Computed values

ScPtGa5 in P4/mmm
functional: r2SCAN
elastic constant (C11): 172 GPa
elastic constant (C12): 42.6 GPa
elastic constant (C13): 76.6 GPa
elastic constant (C33): 165 GPa
elastic constant (C44): 29.5 GPa
elastic constant (C66): 28.5 GPa

SrZrGe2O7 in C2
functional: r2SCAN
electron mass (along c): 0.46 m_e
electron mass (normal to the bc plane): 0.50 m_e
electron mass (along b): 0.59 m_e

CaCeCuS4 in P21/m
functional: HSE06
calculated band gap: 0.00 eV

Ti4GeSi in P4/mcc
functional: r2SCAN
energy of formation: -0.66 eV/atom

BaLa4Cu5O12 in P4/m
functional: r2SCAN
shear modulus: 48.4 GPa
Young's modulus: 129 GPa
Poisson ratio: 0.34
density: 6.92 g/cm³
hydrostatic bulk modulus: 130 GPa
universal anisotropy index: 0.96

CaMgPtGa2 in Imm2
functional: r2SCAN
volume: 20.1 Å³/atom

In3Se2S2 in C2/m
functional: r2SCAN+rVV10
volume: 27.7 Å³/atom

CuNiSnO4 in Imma
functional: r2SCAN+U
mean Bader basin volume (Cu): 11.2 Å³
mean Bader basin volume (Ni): 8.6 Å³
mean Bader basin volume (Sn): 9.8 Å³
mean Bader basin volume (O): 12.2 Å³

C10H12N4O5S2Zn in C2/c
functional: r2SCAN+rVV10
mean Bader basin volume (Zn): 10.6 Å³
mean Bader basin volume (C): 8.0 Å³
mean Bader basin volume (O): 16.5 Å³
mean Bader basin volume (N): 15.1 Å³
mean Bader basin volume (H): 4.2 Å³
mean Bader basin volume (S): 26.1 Å³

La5Pt2Si2 in Cmce
functional: r2SCAN
mean Bader charge (La): 1.37 e
mean Bader charge (Pt): -1.85 e
mean Bader charge (Si): -1.56 e

Na3PuO4(OH)2 in Fdd2
functional: r2SCAN+U
other spins edge below the valence band top: 0.14 eV
other spins edge above the conduction band bottom: 0.13 eV

LaMgIn2 in P4/mmm
functional: r2SCAN
field gradient Vzz (La): -2.41 ×10²¹ V/m²
field gradient's asymmetry (La): 0.00
quadrupole coupling size (La): 12.0 MHz
highest NQR line (La): 2.58 MHz
field gradient Vzz (Mg): 0.54 ×10²¹ V/m²
field gradient's asymmetry (Mg): 0.00

ZnMn3(P2O7)2 in P21/c
functional: HSE06
calculated band gap: 4.48 eV

Y5Sc4Al4 in C2/m
functional: r2SCAN
electrons per atom (filled shells, Y 4d): 2.0
band centre from the Fermi level (filled shells, Y 4d): -1.31 eV
electrons per atom (filled shells, Sc 3d): 1.8
band centre from the Fermi level (filled shells, Sc 3d): -1.06 eV
electrons per atom (filled shells, Al 3p): 2.7
band centre from the Fermi level (filled shells, Al 3p): -1.60 eV

Y2Cu4Zn3Al in P-4m2
functional: r2SCAN
electrons per atom (filled shells, Y 4d): 2.3
band centre from the Fermi level (filled shells, Y 4d): -2.19 eV
electrons per atom (filled shells, Cu 3d): 9.8
band centre from the Fermi level (filled shells, Cu 3d): -3.24 eV
electrons per atom (filled shells, Zn 3d): 9.9
band centre from the Fermi level (filled shells, Zn 3d): -7.39 eV

C18H10Br2Cl4N2 in P21/c
functional: r2SCAN+rVV10
energy of formation: -0.01 eV/atom